DFT results

Formula	Symmetry	Case	Theory	Remark	Result
transition state for SiCl(CH<sub>3</sub>)<sub>3</sub> + C<sub>6</sub>H<sub>5</sub>OH → Si(CH<sub>3</sub>)<sub>3</sub>(OC<sub>6</sub>H<sub>5</sub>) + HCl in the gas phase	-	singlet path; second reactant: a molecular model of a phenolic hydroxyl; surface modeled: an oxidised carbon mask, or a resist	ωB97X-D3(BJ)	-	magnitude of the imaginary frequency 174 cm-1; total Hirshfeld charge on the first reactant's atoms -0.18 e
the Ni adatom on Ni/Si-terminated fluorite NiSi2(331)	-	ideal cut, lowest-energy termination	PBEsol	the same calculation in r2SCAN missed its lab check on pure metals' adatoms; which defect holds an off-stoichiometry is unsure; a lower path may exist; this ideal face wouldn't be stable in equilibrium	activation energy of diffusion, formation plus migration (along [-110], stoichiometric crystal at 300 °C) 2.60 eV; activation energy of diffusion, formation plus migration (across [-110], stoichiometric crystal at 300 °C) 3.38 eV
interstitial O in a stack of monoclinic HfO2(010) between Mo(110) electrodes with 5.6 more O per nm²	-	6.4 Å from the electrode's outer plane at interface 1, in the monoclinic HfO2, 9.4×10¹³ per cm²	LAK	one site in one model; the defect moves or rebonds away from this site; includes a wider rearrangement of the stack; a lone defect's would differ; only one void was searched; not checked against measurements	formation energy at the electrode's Fermi level (against O2 molecules) -2.09 eV
gas-phase reaction AlEt2Cl + HF → AlEtFCl + C2H6	-	-	transition-state theory on r2SCAN-D4//PBE0-D3(BJ)	not checked against measurements; the reactants first form a complex; the barrier from the reactants' complex may be much higher	log10 of the rate per molecule in s⁻¹ under 100 Pa of the co-reactant (200 °C) 6.4; log10 of the rate per molecule in s⁻¹ under 100 Pa of the co-reactant (300 °C) 5.8; log10 of the rate per molecule in s⁻¹ under 100 Pa of the co-reactant (400 °C) 5.4
trinickel silicide (Ni<sub>3</sub>Si)	Pm-3m	Si on Ni's site paired with one Ni vacancy	RPBE + transition-state theory with r2SCAN vibrations	the same calculation in r2SCAN missed its lab check on diffusion in compounds; uses lower magnetic states in which it wasn't relaxed	log10 of the defect's own diffusion coefficient in cm²/s at 300 °C -10.5
cerium-doped Hf<sub>0.5</sub>Zr<sub>0.5</sub>O<sub>2</sub>, monoclinic P21/c polymorph, 6.25% cation-site doping	-	clamped to the polar phase's (001) plane at +1% biaxial strain, in its own lowest orientation, one quasi-random Hf15Zr15Ce2O64 cell	PBEsol	not checked against measurements	shortest edge of the pseudocubic cell 5.112 Å; middle edge of the pseudocubic cell 5.255 Å; longest edge of the pseudocubic cell 5.313 Å
reaction cyclo[CH(Si)CHCHCHCH]* → (Cp)* + Si* on Si-terminated CoSi2(111)	-	-	harmonic transition-state theory on r2SCAN+rVV10//rev-vdW-DF2	the same calculation in rev-vdW-DF2 missed its lab check on barriers	log10 of the forward rate constant in s⁻¹ (200 °C) 4.1; log10 of the forward rate constant in s⁻¹ (300 °C) 5.6; log10 of the forward rate constant in s⁻¹ (400 °C) 6.7; log10 of the backward rate constant in s⁻¹ (300 °C, per site at unit coverages) 7.5
α-cristobalite SiO<sub>2</sub> (101) with silanol number α<sub>OH</sub> = 4.9 nm⁻² (single silanols)	-	Br atom (in Br3Hf; bonded to Hf; accepting an H bond from O; one of 3 alike) of the adsorbed product of the step O-H* + HfBr4 → O-HfBr3* + HBr, coverage 0.61 per nm²	r2SCAN ΔSCF on r2SCAN+rVV10 geometries	not checked against measurements; the product may have lower forms	core-level Br 3d5/2 binding-energy shift (relative to Br bonded to Hf in gaseous HfBr4) -1.17 eV; initial-state part of the Br 3d5/2 shift (relative to Br bonded to Hf in gaseous HfBr4) -0.56 eV; final-state (screening) part of the Br 3d5/2 shift (relative to Br bonded to Hf in gaseous HfBr4) -0.61 eV
In-Ga-Zn oxide (amorphous, 4:2:3 metal atomic ratio)	-	O atom (bonded to 1 In and 2 Zn at 1.87 to 2.03 Å), defect-free, quenched sample 3	LAK on r2SCAN geometries	such values missed their lab check; a learned potential made the glass; the sign means little, as η is near 1	quadrupole coupling C_Q of ¹⁷O 5.05 MHz
amorphous In-Ga-Zn oxide (In:Ga:Zn = 3:1:1)	-	O atom (bonded to 4 In at 2.13 to 2.39 Å), defect-free, quenched sample 4	LAK on r2SCAN geometries	such values missed their lab check; a learned potential made the glass	quadrupole coupling C_Q of ¹⁷O 1.08 MHz
clean Cu(111)	-	reaction MeSH → SMe* + H* (by S-H scission; MeSH = methanethiol), 0.88 nm² cell	rev-vdW-DF2//r2SCAN+rVV10	r2SCAN+rVV10 missed its lab check on barriers	activation barrier (from the adsorbed state) 0.47 eV; transition-state energy (relative to the separated reactants) -0.21 eV
a-InGaZnO<sub>4</sub>	-	Zn atom (bonded to 4 O at 1.92 to 2.01 Å), defect-free, quenched sample 4	LAK on r2SCAN geometries	such values missed their lab check; a learned potential made the glass; the sign means little, as η is near 1	quadrupole coupling C_Q of ⁶⁷Zn -18.7 MHz
indium phosphide (InP)	-	Al<sub>In</sub> center, with the pure elements as reservoirs	rev-vdW-DF2 with HSE06 band edges	not checked against measurements	formation energy with Fermi level in mid gap -0.92 eV; most stable charge with Fermi level in mid gap 0.00 e
dissociative electron attachment to gas-phase CF<sub>3</sub>OH forming OH⁻ and CF<sub>3</sub>	-	parent molecule: trifluoromethanol	PBE0-D3(BJ)//ωB97X-D3(BJ)	not checked against measurements	thermochemical threshold energy at 0 K 3.13 eV
baddeleyite-type hafnium oxide	-	Ba<sub>Hf</sub> center, net spin 1 μB at charge -1 and 0 μB at charge -2	r2SCAN	one charge is never the lowest (negative U); such energies were too low in their lab check	vertical emission energy if radiative (electron capture at charge -1) 2.27 eV; vertical photoionization energy (electron release from charge -2) 4.49 eV
an isolated pair of neutral Sn and Os atoms	-	lowest electronic state found, spin-unrestricted	scalar-relativistic r2SCAN	spin-contaminated, so the true ground state's may differ	net number of unpaired spins (0.45 Å apart) 0.00; net number of unpaired spins (0.5 Å apart) 2
gaseous InH2(NH2)	-	name: amidodihydridoindium	ωB97M-V//ωB97X-D3(BJ)	-	In 5p share of the extra electron's orbital in the relaxed anion 58 %; In 5s share of the extra electron's orbital in the relaxed anion 17 %; N 2p share of the extra electron's orbital in the relaxed anion 10 %; H 1s share of the extra electron's orbital in the relaxed anion 9 %; share of the extra electron's orbital in the relaxed anion that lies outside the free atoms' occupied shells 6 %; root-mean-square radius of the extra electron's orbital in the relaxed anion 2.3 Å
bare (100) face of TiN	-	reaction iPrOH → OiPr* + H* (by O-H scission, with the H going to the surface's N; iPrOH = isopropanol), 1.16 nm² cell	rev-vdW-DF2//r2SCAN+rVV10	r2SCAN+rVV10 missed its lab check on barriers; its electronic state is in doubt	activation barrier (from the adsorbed state) 0.38 eV
Σ31 (7-32)[11-2] symmetric tilt grain boundary in bcc Mo	-	-	RPBE	the same calculation in r2SCAN missed its lab check	grain boundary energy 1.858 J/m²
gaseous Zr(C7H7)(C5H5) (C7H7 has SMILES C1=CC=C[CH-]C=C1)	-	from the crystal with space group Pnma, 4 formula units per primitive cell	r2SCAN on an unrelaxed geometry taken from a crystal	-	energy of the S = 1 state relative to the S = 0 state 185 kJ/mol
missing O atom near the interface of amorphous HfO<sub>2</sub> with amorphous InGaZnO<sub>4</sub>	-	1.4 Å into the amorphous InGaZnO4 from interface 1, at a site bonded to 1 Ga + 2 Zn, Fermi level at the VBM of amorphous InGaZnO4, against O2 molecules	HISS	one site in one model; includes a wider rearrangement of the stack; not converged with the cell's size; a lower structure may be missing; not checked against measurements	formation energy (charge +2) -5.60 eV
two-atom system of uncharged Sc and Lu in free space	-	lowest electronic state found, positive if the Lu end is positive	scalar-relativistic r2SCAN	-	dipole moment (0.7 Å apart) -0.07 D; dipole moment (0.8 Å apart) -0.08 D; dipole moment (0.9 Å apart) -0.83 D; dipole moment (1 Å apart) -0.04 D; dipole moment (1.1 Å apart) -0.39 D; dipole moment (1.2 Å apart) -0.45 D
β-Si<sub>3</sub>N<sub>4</sub>(0001) with surface densities of 6.0 nm⁻² for OH and 6.0 nm⁻² for NH	-	ordered monolayer of the silanetriol C4H12O3Si (O-H* + R-Si(OH)3 → O-Si(OH)2R* + H2O, R = butyl), 4 molecules per nm², 2 per cell	rev-vdW-DF2	not checked against measurements; the silanes aren't cross-linked	reaction energy per molecule (from the uncoated surface and the gas, negative if favourable) -0.75 eV; reaction energy per area (from the uncoated surface and the gas, negative if favourable) -3.0 eV/nm²
gaseous [Zn(OtBu)2]2	-	-	PBE0-D3(BJ)	-	dipole moment 0.19 D; HOMO energy -6.95 eV; calculated HOMO-LUMO gap 6.28 eV; zero-point energy 1321.1 kJ/mol; standard entropy at 298 K 806 J/(mol K); harmonic wavenumber of the strongest infrared band 1232 cm-1
reaction Ru(dmpd)2* + H* → Ru(dmpd)* + Hdmpd* on Ru(10-15)	-	Hdmpd: 2,4-dimethyl-1,3-pentadiene, dmpd: 2,4-dimethylpentadienyl	r2SCAN+rVV10//rev-vdW-DF2	the same calculation in rev-vdW-DF2 missed its lab check; only an estimate, as no saddle converged	activation barrier from the separately adsorbed reactants 1.68 eV
initially bare (010) surface of α-MoO<sub>3</sub> after O → 2 F exchange at 3.1 O sites per nm²	-	reaction O(surface) + 2 HF(g) → 2 F(surface) + H2O(g), 1.29 nm² cell	rev-vdW-DF2//r2SCAN+rVV10	not checked against measurements; a rebuilt layer, which a real surface needn't reach; the slab may be too thin	mean reaction energy (from zero up to this coverage) -0.31 eV; mean reaction energy (from 1.5 per nm² up to this coverage) -0.42 eV
C<sub>2</sub>H<sub>2</sub> adsorbed on the Ir(111) surface	-	-	detailed balance with unit sticking on rev-vdW-DF2	this method missed its lab check on binding energies	log10 of the desorption rate constant in s⁻¹ (200 °C) -14.7; log10 of the desorption rate constant in s⁻¹ (300 °C) -9.2; log10 of the desorption rate constant in s⁻¹ (400 °C) -5.3
parkerite-type Bi<sub>2</sub>Rh<sub>3</sub>S<sub>2</sub>	-	r2SCAN structure, axes c < b < a	r2SCAN with spin–orbit coupling	-	mean Fermi velocity 3.09 ×10⁵ m/s
clean Si(001)-2x1	-	reaction AsH3(g) → AsH2* + H* (dissociative adsorption) at facing atoms of two dimer rows (bare Si and bare Si), 2.36 nm² cell	rev-vdW-DF2//r2SCAN+rVV10	not checked against measurements	adsorption energy before reaction (negative if bound) -0.86 eV
transition state in the aqueous cleavage of the Si-Cl bond of Si(OSiH3)3-Cl (a cluster model of SiO2 with leftover Cl) by water	-	3 further explicit waters, in pure water, direct path with no adduct; at this point: Si-O forms, Si-Cl breaks and 2 H transfers	ωB97M-V/SMD//B3LYP-D4	-	Si-Cl Wiberg bond order (bond to the leaving group) 0.68; intrinsic atomic orbital charge on the central Si 1.77 e; intrinsic atomic orbital charge on the leaving Cl -0.43 e; Si-O Wiberg bond order (forming bond) 0.18
gas-phase dissociative ionization e⁻ + guan → (CH3)2NCNCH(CH3)2⁺ + NiPr + 2 e⁻	-	parent molecule: the neutral radical of the N,N'-diisopropyl-2-dimethylamidoguanidinato ligand	PBE0-D3(BJ)//ωB97X-D3(BJ)	not checked against measurements	thermochemical threshold energy at 0 K 8.66 eV
GeH<sub>2</sub>(CF<sub>3</sub>) + H⁺ + 2e⁻ channel in the electron ionization of gas-phase GeH<sub>3</sub>(CF<sub>3</sub>)	-	-	r2SCAN-D4//ωB97X-D3(BJ)	not checked against measurements	thermochemical threshold energy at 0 K 17.11 eV